First-principles data

Task: estimate the HSEsol+SOC result for the (010) surface of PtAg [Pmmn] (11.8 Å film) (remark: doubtful: it includes the strain energy of another functional's geometry).
Answer: surface energy γ 1.27 J m⁻²

Task: estimate the HISS result for the (001) surface of NaAlSe2 [C2/m] (5.6 Å film) (remark: doubtful: it includes the strain energy of another functional's geometry).
Answer: surface energy γ 0.51 J m⁻²

Task: estimate the r²SCAN result for a (010)-oriented surface of ZrTa5C6 [Cmmm, No. 65] (13.4-Å-thick slab).
Answer: surface energy γ 1.65 J m⁻²

Q: What does GGA-PBEsol give for a (010)-oriented surface of Nb2TiVO8 [Imm2, No. 44] (10.0-Å-thick slab) (remark: doubtful: a label or description may not fit the structure that was computed)?
A: The surface energy γ is 0.79 J m⁻².

Task: estimate the BLYP result for a (001)-oriented surface of anti-rutile dititanium nitride (6.0-Å-thick slab) (remark: doubtful: it includes the strain energy of another functional's geometry).
Answer: surface energy γ 2.34 J m⁻²

Q: What does HSE give for a (101)-oriented surface of BaLa4 [I4/mmm, No. 139] (11.0-Å-thick slab) (remark: doubtful: it includes the strain energy of another functional's geometry)?
A: The surface energy γ is 0.66 J m⁻².

Q: What does r²SCAN give for a (100)-oriented surface of Co2PdNi [I-4m2, No. 119] (5.4-Å-thick slab)?
A: The surface energy γ is 2.21 J m⁻².

Task: estimate the r²SCAN result for a (110)-oriented surface of MgHfNiCu [F-43m, No. 216] (8.8-Å-thick slab).
Answer: surface energy γ 1.66 J m⁻²

Task: estimate the LDA result for a (11-20)-oriented surface of ScBN2 [P3m1, No. 156] (4.6-Å-thick slab) (remark: doubtful: it includes the strain energy of another functional's geometry).
Answer: surface energy γ 0.07 J m⁻²

Task: estimate the GGA-PBEsol result for a (100)-oriented surface of iron monoboride [Cmcm, No. 63] (7.1-Å-thick slab).
Answer: surface energy γ 3.65 J m⁻²

Q: What does GGA-PBEsol give for a (010)-oriented surface of FeCr2Se4 [C2/m, No. 12] (3.6-Å-thick slab)?
A: The surface energy γ is 0.52 J m⁻².

Task: estimate the GGA-PBEsol result for a (010)-oriented surface of InAl2Sb3 [Cc, No. 9] (13.3-Å-thick slab).
Answer: surface energy γ 0.54 J m⁻²

Q: What does GGA-PBEsol give for the (110) surface of Ba2YMoO6 [Fm-3m] (8.8 Å film)?
A: The surface energy γ is 1.26 J m⁻².

Q: What does PET-OMat-S (machine-learned potential) give for a (100)-oriented surface of ordered CdSn0.5Ge0.5As2 [I-42m, No. 121] (14.7-Å-thick slab)?
A: The surface energy γ is 0.52 J m⁻².

Q: What does TM give for a (100)-oriented surface of CaPtH4 [Immm, No. 71] (9.6-Å-thick slab) (remark: doubtful: it includes the strain energy of another functional's geometry)?
A: The surface energy γ is 0.74 J m⁻².

Q: What does r²SCAN give for a (110)-oriented surface of ordered PbSnS0.5Se1.5 [P4mm, No. 99] (14.9-Å-thick slab) (remark: doubtful: it includes the strain energy of another functional's geometry)?
A: The surface energy γ is 0.20 J m⁻².

Q: What does r²SCAN give for a (010)-oriented surface of W2MoVO8 [Cmm2, No. 35] (10.2-Å-thick slab)?
A: The surface energy γ is 1.39 J m⁻².

Q: What does r²SCAN+SOC give for a (110)-oriented surface of platinum [I4/mmm, No. 139] (21.3-Å-thick slab) (remark: doubtful: it includes the strain energy of another functional's geometry)?
A: The surface energy γ is 1.56 J m⁻².
In experiments on Pt (Fm-3m), the mean surface energy is 2.28 J/m² (at the melting point).

Q: What does r²SCAN give for the (010) surface of InGa2PSb2 [Cm] (8.5 Å film)?
A: The surface energy γ is 0.50 J m⁻².

Q: What does r²SCAN give for the (100) surface of MgHg2Zn2Te5 [Imm2] (4.4 Å film)?
A: The surface energy γ is 0.21 J m⁻².

Task: estimate the r²SCAN+D3(BJ)+SOC result for the (001) surface of ZrTa8Nb2 [C2/m] (14.3 Å film) (remark: doubtful: it includes the strain energy of another functional's geometry).
Answer: surface energy γ 3.12 J m⁻²

Task: estimate the GAM result for the (100) surface of Cs2NbSeCl5 [I4mm] (3.6 Å film).
Answer: surface energy γ 0.13 J m⁻²

Task: estimate the SevenNet-l3i5 (machine-learned potential) result for a (110)-oriented surface of CrFe2Al [P4/mmm, No. 123] (3.9-Å-thick slab).
Answer: surface energy γ 2.20 J m⁻²

Q: What does HSE give for a (100)-oriented surface of lanthanum oxybromide [P4/nmm, No. 129] (12.3-Å-thick slab)?
A: The surface energy γ is 0.68 J m⁻².